Simulation summary

1. gas-phase dissociative electron attachment e⁻ + SbMe2(OiPr) → SbMe2⁻ + OiPr: ωB97M-V//ωB97X-D3(BJ) (remark: not checked against measurements) thermochemical threshold energy at 0 K 2.17 eV
2. gas-phase ion-pair formation e⁻ + Sc(SiMe3)Cl2 → Sc(SiMe3)Cl⁺ (rearranged) + Cl⁻ + e⁻: CCSD(T)//ωB97X-D3(BJ) (remark: not checked against measurements) thermochemical threshold energy at 0 K 7.64 eV
3. gas-phase dissociative ionization e⁻ + YCp2(SiH3) → YCp2 + SiH3⁺ + 2 e⁻: r2SCAN-D4//ωB97X-D3(BJ) (remark: not checked against measurements) thermochemical threshold energy at 0 K 10.98 eV
4. gas-phase dissociative electron attachment e⁻ + CrCpF → CrCp⁻ + F: r2SCAN-D4//ωB97X-D3(BJ) (remark: not checked against measurements) thermochemical threshold energy at 0 K 4.62 eV
5. the gas-phase dissociative electron attachment e⁻ + Te(NH2)(NHtBu) → Te(NHtBu)⁻ + NH2: r2SCAN-D4//ωB97X-D3(BJ) (remark: not checked against measurements) thermochemical threshold energy at 0 K 0.55 eV
6. the gas-phase ion-pair formation e⁻ + SbMe2Ph → SbMe2⁺ + Ph⁻ + e⁻: ωB97M-V//ωB97X-D3(BJ) (remark: not checked against measurements) thermochemical threshold energy at 0 K 9.32 eV
7. gas-phase dissociative electron attachment e⁻ + Zr(SiMe3)(OMe)3 → Zr(OMe)3⁻ + SiMe3: ωB97M-V//ωB97X-D3(BJ) (remark: not checked against measurements) thermochemical threshold energy at 0 K 2.32 eV
8. gas-phase ion-pair formation e⁻ + SbH2(OtBu) → SbH(OtBu)⁺ + H⁻ + e⁻: B2GP-PLYP-D3(BJ)//ωB97X-D3(BJ) (remark: not checked against measurements) thermochemical threshold energy at 0 K 9.43 eV